Computed values

an extra Cu atom in amorphous Y2Si2O7 (charge +1, mean over cells) was studied in DFT (r2SCAN) (remark: a learned potential made the glass), where its E_strain(TS) of the amorphous host, migration equals 0.84 eV.